Computed values

In2IrSr, film, in (001) orientation,, ~8 Å thick, outermost In replaced by Al by hybrid DFT (HSE06) (remark: doubtful: this k-mesh is coarse for a metal) → work function 3.66 eV
SiW2 (I4/mcm), Sn replacing Si, 1/8 substitution by DFT-PBEsol → density of states within about 0.4 eV of the Fermi level 0.596 states/eV per atom
ZrTiCu (I4mm), (100) surface, 9.2 Å film by DFT (r2SCAN) → work function 3.57 eV
Si2N2O (Cmc21), In substituting for Si, 1 in 16 by DFT (r2SCAN) → lattice constant a 9.006 Å, lattice constant b 5.531 Å, lattice constant c 4.910 Å, mean distance from the doped site to its 4 nearest neighbours 2.043 Å, change in volume per atom 3.025 %
Ga4HgSb4Te (R3m), (11-20)-oriented surface, thickness t = 8.7 Å by DFT-PBEsol → electron affinity 4.08 eV
CaINSr (P-6m2), neutral missing N atom, calculated in a cell of 32 atoms by hybrid DFT (HSE06) (remark: doubtful) → calculated widest gap near the Fermi level 1.159 eV, net spin moment of the cell 0.500 μB, largest spin moment on one atom 0.026 μB
HfTa5Mo6 (Immm), neutral Ta vacancy (site 3 of 3), 24-atom cell by DFT (r2SCAN) → density of states within about 0.4 eV of the Fermi level 0.953 states/eV per atom
GaIr2Mg2 (P4/mbm), neutral Ga-on-Mg antisite defect, calculated in a cell of 40 atoms by DFT-PBEsol → density of states within about 0.4 eV of the Fermi level 0.263 states/eV per atom
I6K2Mn (Fm-3m) by PBEsol+DMFT → largest lasting moment of a d shell in the paramagnet 3.770 μB, largest instantaneous moment of a d shell 3.936 μB
MoNb8, film, in (110) orientation,, ≈14-Å-thick layer by hybrid DFT (HSE06) → calculated band gap 0.00 eV
Ge2Rh3 (P-3m1) by hybrid DFT (HSE06) (remark: doubtful) → density of states within about 0.4 eV of the Fermi level 0.249 states/eV per atom
Ga3Hf4V (I4/mcm) by SevenNet-0 (machine-learned potential) (remark: without LO-TO splitting) → top optical phonon 226 cm⁻¹
WC-type HfS (P-6m2), (11-20) surface, 8.4 Å film by hybrid DFT (HSE06) → density of states within about 0.2 eV of the Fermi level 0.445 states/eV per atom
CoCuFeSn2 (Pmma) by PBEsol+DMFT → largest lasting moment of a d shell in the paramagnet 0.907 μB, largest instantaneous moment of a d shell 1.911 μB, mass enhancement of the quasiparticles 1.948
C2Nb2Zr, film, in (100) orientation,, ~10 Å thick, indexed on the ordered crystal's axes, outermost C replaced by Si by DFT-PBEsol → density of states within about 0.2 eV of the Fermi level 0.641 states/eV per atom
NaCrF6 (Fm-3m), (001) surface, 12.2 Å film by DFT-PBEsol → calculated band gap 0.00 eV
PtRh4Ta5 (P4/mmm) by hybrid DFT (HSE06) → calculated band gap 0.00 eV
Heusler MnCo2Si (Fm-3m), Li substituting for Co, 1 in 16 by DFT (r2SCAN) → substitution energy 1.19 eV
Li2S3Si (Imm2) by DFT (LDA) → calculated band gap 1.49 eV
IrO4Rb4 (C2/m), neutral missing Rb atom (6-fold site), calculated in a cell of 36 atoms by DFT (LDA) (remark: doubtful) → calculated widest gap near the Fermi level 0.228 eV
C4TaW2Zr (P2_1/m), (010)-oriented surface, thickness t = 6.2 Å by r2SCAN+D3(BJ)+SOC → work function 3.87 eV
antiperovskite OSnSr3 (Pm-3m) by DFT (r2SCAN) → bulk modulus 49 GPa
AlInMg (P4/nmm), (100)-oriented surface, thickness t = 6.2 Å by DFT (LDA) (remark: doubtful: it includes the strain energy of another functional's geometry) → surface energy 0.68 J/m²
ordered ZnSe0.6Te0.4 (R3m), (11-20)-oriented surface, thickness t = 6.2 Å by DFT (r2SCAN) → electron affinity 3.51 eV
SSiTe (P2_1/c), isolated sheet, number of layers: 1 by vdW-DF-cx → calculated band gap 2.21 eV
CaInO2Cl (C2/m), (100) surface, 5.4 Å film by MACE-MPA-0+D3(BJ) (machine-learned potential) → surface energy 0.84 J/m²
NiPtRhW (I-4m2) by DFT (r2SCAN) → density of states within about 0.4 eV of the Fermi level 0.687 states/eV per atom
AgTi4Zn (P4/mmm) by hybrid DFT (HSE06) (remark: doubtful: it includes the strain energy of another functional's geometry) → energy of formation -0.11 eV per atom
Br2K (C2/m) by HSE06+BSE → binding energy of the lowest direct exciton 2.875 eV
In4PAsBiSb (Pm) by PET-OMAD-S (machine-learned potential) → bulk modulus 46 GPa
ordered Mg0.25Cd0.75Te (Cm), (010)-oriented surface, thickness t = 9.2 Å by DFT (r2SCAN) → electron affinity 3.49 eV
AsTeU (P4/nmm), (100)-oriented surface, thickness t = 4.1 Å by DFT (LDA) → surface energy 0.92 J/m²